Computed values

tetragonal SrTiO3 (I4/mcm), Co on Ti's site, charge -1, spin 2, about C1 symmetry, nucleus: Co with 6 O at 1.85 to 2.03 Å, part of the defect and with the most spin by PBEsol on HSE06 geometries (remark: the ground state is unsure; some of the distortion may be the host's own) -> spin-up minus spin-down electron count in the atom's Voronoi cell 2.891 electrons
monoclinic HfO2 (P21/c), Y on Hf's site next to Zr on Hf's site, charge 0, spin 1/2, about C1 symmetry, nucleus: Y with 7 O at 2.16 to 2.37 Å, part of the defect, 2.37 Å from the atom with the most spin by r2SCAN on HSE06 geometries -> spin-up minus spin-down electron count in the atom's Voronoi cell -0.005 electrons
cubic Y2O3 (Ia-3), Hf on Y's site next to interstitial H, charge -1, spin 1/2, on the Y site with 6 O at a mean 2.28 Å, about C1 symmetry, nucleus: Y with 6 O at 2.23 to 2.45 Å, with the most spin by DD-PBE0 on HSE06 geometries -> spin-up minus spin-down electron count in the atom's Voronoi cell 0.168 electrons
zinc-blende GaP (F-43m), O on P's site next to a vacancy of Ga, charge 0, spin 1, about C3v symmetry, nucleus: P with 3 Ga at 2.34 to 2.36 Å, with the most spin, mean of 3 alike by HSE06 -> spin-up minus spin-down electron count in the atom's Voronoi cell 0.464 electrons, s contribution to the site's PAW-sphere spin magnetisation 0.028 electrons, PAW-sphere p spin population of the atom 0.247 electrons
Si2N2O (Cmc21), C on N's site next to P on Si's site, charge -1, spin 1/2, about C1 symmetry, nucleus: P with 1 C at 1.71 Å, 1 O at 1.74 Å and 2 N at 1.74 to 1.86 Å, part of the defect and with the most spin by PBEsol on HSE06 geometries (remark: this charge is never the stable one) -> spin-up minus spin-down electron count in the atom's Voronoi cell 0.421 electrons
diamond (C), substitutional Ga atom, charge +1, spin 1, about C3v symmetry, nucleus: C with 4 C at 1.53 to 1.54 Å, 2.35 Å from the atom with the most spin, mean of 6 alike by r2SCAN on HSE06 geometries (remark: probably depends on the cell's size) -> spin-up minus spin-down electron count in the atom's Voronoi cell 0.034 electrons
HfSiO4 (I41/amd), Ti on Hf's site next to a vacancy of Si, charge -1, spin 1/2, about C2v symmetry, nucleus: Hf with 8 O at 2.10 to 2.26 Å, 4.78 Å from the atom with the most spin, mean of 2 alike by PBEsol on HSE06 geometries -> spin-up minus spin-down electron count in the atom's Voronoi cell -0.001 electrons
rutile SnO2 (P42/mnm), defect pair of a Ga-for-Sn substitution and an Al-for-Sn substitution, charge -1, spin 1/2, about Cs symmetry, nucleus: Sn with 6 O at 2.04 to 2.19 Å, 2.19 Å from the atom with the most spin by HSE06 -> spin-up minus spin-down electron count in the atom's Voronoi cell -0.006 electrons, s contribution to the site's PAW-sphere spin magnetisation -0.004 electrons, PAW-sphere p spin population of the atom -0.007 electrons, d contribution to the site's PAW-sphere spin magnetisation -0.002 electrons, Nf↑ − Nf↓ in the atom's PAW sphere 0.001 electrons
alpha-Al2O3, Cr-for-Al substitution, charge +2, spin 1/2, about C1 symmetry, nucleus: Al with 6 O at 1.82 to 2.05 Å, 2.84 Å from the atom with the most spin by HSE06 -> spin-up minus spin-down electron count in the atom's Voronoi cell 0.004 electrons, s contribution to the site's PAW-sphere spin magnetisation 0.002 electrons, PAW-sphere p spin population of the atom 0.002 electrons
GaAs, defect pair of a Se-for-As substitution and a N-for-As substitution, charge 0, spin 1/2, about Cs symmetry, nucleus: Ga with 1 N at 2.07 Å and 3 As at 2.49 to 2.50 Å, 3.29 Å from the atom with the most spin by HSE06 (remark: this charge is never the stable one; the cell is far too small for this state) -> spin-up minus spin-down electron count in the atom's Voronoi cell 0.036 electrons, s contribution to the site's PAW-sphere spin magnetisation 0.010 electrons, PAW-sphere p spin population of the atom 0.013 electrons, d contribution to the site's PAW-sphere spin magnetisation 0.001 electrons
beta-Si3N4, defect pair of antisite Si on the N sublattice and a Hf-for-Si substitution, charge 0, spin 1/2, on the N site with 3 Si at a mean 1.74 Å, about C1 symmetry, nucleus: Hf with 4 N at 2.02 to 2.83 Å, part of the defect, 2.68 Å from the atom with the most spin by PBEsol on HSE06 geometries -> spin-up minus spin-down electron count in the atom's Voronoi cell 0.184 electrons
GaN, defect pair of H at an interstitial site and an As-for-N substitution, charge 0, spin 1/2, about Cs symmetry, nucleus: As with 4 Ga at 2.27 to 2.30 Å, part of the defect, 3.21 Å from the atom with the most spin by r2SCAN on HSE06 geometries (remark: this charge is never the stable one) -> spin-up minus spin-down electron count in the atom's Voronoi cell 0.005 electrons
Si, defect pair of a substitutional S atom and a substitutional S atom, charge +1, spin 1/2, about D3d symmetry, nucleus: Si with 4 Si at 2.35 to 2.37 Å, 5.91 Å from the atom with the most spin, mean of 12 alike by r2SCAN on HSE06 geometries (remark: probably depends on the cell's size; sensitive to the k-mesh) -> spin-up minus spin-down electron count in the atom's Voronoi cell 0.006 electrons
baddeleyite (ZrO2), Co-for-Zr substitution, charge -1, spin 2, about C1 symmetry, nucleus: Zr with 7 O at 2.05 to 2.29 Å, 3.82 Å from the atom with the most spin by PBEsol on HSE06 geometries -> spin-up minus spin-down electron count in the atom's Voronoi cell 0.015 electrons
wurtzite AlN (P63mc), Y on Al's site next to Zr on Al's site, charge 0, spin 1/2, about Cs symmetry, nucleus: Y with 5 N at 2.16 to 2.93 Å, part of the defect, 3.15 Å from the atom with the most spin by HSE06 -> spin-up minus spin-down electron count in the atom's Voronoi cell 0.096 electrons, s contribution to the site's PAW-sphere spin magnetisation 0.001 electrons, PAW-sphere p spin population of the atom 0.017 electrons, d contribution to the site's PAW-sphere spin magnetisation 0.082 electrons, Nf↑ − Nf↓ in the atom's PAW sphere 0.005 electrons
4H-SiC, defect pair of a C vacancy and a Sc-for-Si substitution, 4H polytype, charge 0, spin 1/2, on the hexagonal site of C and the quasi-cubic site of Si, about Cs symmetry, nucleus: Si with 3 C at 1.85 to 1.90 Å, 3.23 Å from the atom with the most spin, mean of 2 alike by HSE06 -> spin-up minus spin-down electron count in the atom's Voronoi cell 0.078 electrons, s contribution to the site's PAW-sphere spin magnetisation 0.004 electrons, PAW-sphere p spin population of the atom 0.021 electrons, d contribution to the site's PAW-sphere spin magnetisation 0.005 electrons
Ge, Fe at an interstitial site, at the measured lattice, charge +1, spin 3/2, about C3v symmetry, nucleus: Ge with 4 Ge at 2.44 to 2.49 Å and 1 Fe at 2.92 Å, 2.92 Å from the atom with the most spin, mean of 3 alike by HSE06 -> spin-up minus spin-down electron count in the atom's Voronoi cell -0.019 electrons, s contribution to the site's PAW-sphere spin magnetisation 0.002 electrons, PAW-sphere p spin population of the atom -0.014 electrons, d contribution to the site's PAW-sphere spin magnetisation 0.002 electrons
HfZrO4 (Pc), N on O's site next to Sc on Hf's site, polar orthorhombic phase, Hf and Zr in alternate (001) planes, charge +1, spin 1/2, on the O site with 2 Hf and 1 Zr at a mean 2.11 Å, about C1 symmetry, nucleus: Hf with 7 O at 2.08 to 2.29 Å, 3.1 Å from the atom with the most spin by DD-PBE0 on HSE06 geometries -> spin-up minus spin-down electron count in the atom's Voronoi cell 0.009 electrons
zinc-blende Si0.5Ge0.5 (F-43m), vanadium at an interstitial site, an ordered alloy, charge +1, spin 2, about Td symmetry, nucleus: Ge with 4 Si at 2.40 Å, 6.21 Å from the atom with the most spin, mean of 24 alike by PBEsol on HSE06 geometries (remark: the ground state is unsure; not a gapped ground state in this method) -> spin-up minus spin-down electron count in the atom's Voronoi cell 0.007 electrons
alpha-quartz SiO2 (P3221), defect pair of a S-for-O substitution and a Mg-for-Si substitution, charge +1, spin 1/2, about C1 symmetry, nucleus: Si with 3 O at 1.59 to 1.61 Å and 1 S at 2.32 Å, 2.32 Å from the atom with the most spin by HSE06 (remark: this charge is never the stable one) -> spin-up minus spin-down electron count in the atom's Voronoi cell 0.006 electrons, s contribution to the site's PAW-sphere spin magnetisation -0.002 electrons, PAW-sphere p spin population of the atom -0.003 electrons, d contribution to the site's PAW-sphere spin magnetisation 0.001 electrons
hexagonal La2O3, defect pair of a Hf-for-La substitution and a Hf-for-La substitution, charge -1, spin 1/2, about C1 symmetry, nucleus: La with 7 O at 2.31 to 2.79 Å, 3.84 Å from the atom with the most spin by PBEsol on HSE06 geometries (remark: this charge is never the stable one; the cell is far too small for this state) -> spin-up minus spin-down electron count in the atom's Voronoi cell 0.007 electrons
rutile TiO2 (P42/mnm), Rh-for-Ti substitution, charge +1, spin 1, about Cs symmetry, nucleus: Rh with 6 O at 1.82 to 1.99 Å, part of the defect and with the most spin by DD-PBE0 on HSE06 geometries -> spin-up minus spin-down electron count in the atom's Voronoi cell 1.035 electrons